DFT results

At the an optimally tuned hybrid (PBE-based) level, Rb3Lu2InO6 (C2/m) shows a tuned share of exact exchange at short range of 23.3 % and a spread of the Wannier function that it's tuned on of 3.30 Å². According to an optimally tuned hybrid (PBE-based), Cs2LaReO6 (Fm-3m) has a tuned share of exact exchange at short range of 17.4 % and a spread of the Wannier function that it's tuned on of 3.57 Å². At the an optimally tuned hybrid (PBE-based) level, Ba2OI2 (Ibam) shows a tuned share of exact exchange at short range of 21.9 % and a spread of the Wannier function that it's tuned on of 1.80 Å². At the an optimally tuned hybrid (PBE-based) level, matlockite-type BiOI shows a tuned share of exact exchange at short range of 33.4 % and a spread of the Wannier function that it's tuned on of 3.42 Å². At the an optimally tuned hybrid (PBE-based) level, CdS2O7 (P21) shows a tuned share of exact exchange at short range of 36.4 % and a spread of the Wannier function that it's tuned on of 0.89 Å². According to an optimally tuned hybrid (PBE-based), RbInP2O7 (P21/c) has a tuned share of exact exchange at short range of 35.2 % and a spread of the Wannier function that it's tuned on of 0.79 Å². According to an optimally tuned hybrid (PBE-based), TlBi2O4Br (P4/mmm) has a tuned share of exact exchange at short range of 37.6 % and a spread of the Wannier function that it's tuned on of 2.18 Å². According to an optimally tuned hybrid (PBE-based), Cs3AgI4 (I-43m) has a tuned share of exact exchange at short range of 41.9 % and a spread of the Wannier function that it's tuned on of 7.51 Å². At the an optimally tuned hybrid (PBE-based) level, Cs2SnI2Br4 (I4/mmm) shows a tuned share of exact exchange at short range of 41.9 % and a spread of the Wannier function that it's tuned on of 2.57 Å². At the an optimally tuned hybrid (PBE-based) level, PbSn2BrF5 (Cm) shows a tuned share of exact exchange at short range of 38.1 % and a spread of the Wannier function that it's tuned on of 1.90 Å². According to an optimally tuned hybrid (PBE-based), Sr2SiS4 (Ama2) has a tuned share of exact exchange at short range of 34.7 % and a spread of the Wannier function that it's tuned on of 2.13 Å². At the an optimally tuned hybrid (PBE-based) level, mixed-valence perovskite CsAuI3 shows a tuned share of exact exchange at short range of 44.2 % and a spread of the Wannier function that it's tuned on of 2.39 Å².